{"compound": "Ti2Sc", "space_group": "Pmmn, #59", "method": "DFT (r2SCAN)", "N(E_F) [per eV per atom]": 0.69}
{"compound": "ordered Ba0.5Ca0.5MoO4", "space_group": "I-4m2, #119", "method": "DFT (r2SCAN)", "formation energy from the elements [eV/atom]": -2.67}
{"compound": "ThBaK2O4", "space_group": "P2/m, #10", "method": "DFT (r2SCAN)", "Th 5f orbital occupancy per atom": 0.7, "centroid of the occupied Th 5f PDOS (E_VBM = 0) [eV]": -0.99, "O 2p orbital occupancy per atom": 5.0, "centroid of the occupied O 2p PDOS (E_VBM = 0) [eV]": -1.26}
{"compound": "AgY", "space_group": "Pm-3m, #221", "method": "DFT (r2SCAN)", "N(E_F) [per eV per atom]": 0.56}
{"compound": "Cs2NaCo(CN)6", "space_group": "P21/c", "method": "DFT (r2SCAN)", "bulk modulus K [GPa]": 22}
{"compound": "Al2MgSe4", "space_group": "I-4, #82", "method": "r²SCAN+rVV10", "effective mass of holes in the a–b plane [mₑ]": 2.4, "effective hole mass along the crystallographic c axis [mₑ]": 1.8}
{"compound": "W2ErLiO8", "space_group": "P2/c, #13", "method": "hybrid DFT (HSE06)", "remark": "4f levels left out", "computed bandgap [eV]": 5.10}
{"compound": "Al2Ni4La2Ca", "space_group": "C2/m, #12", "method": "DFT (r2SCAN)", "second-order elastic constant C44 [GPa]": 37.3, "second-order elastic constant C55 [GPa]": 27.1, "second-order elastic constant C66 [GPa]": 12.1, "second-order elastic constant C15 [GPa]": -8.3, "second-order elastic constant C25 [GPa]": -2.3, "second-order elastic constant C35 [GPa]": 13.9}